r²SCAN-L run on Nd₂Te₃ (space group Pnma, orthorhombic) finished: formation energy = -1.66 eV/atom [observed: Nd2Te3 (phase not stated): formation enthalpy -190 kcal/mol (298 K)]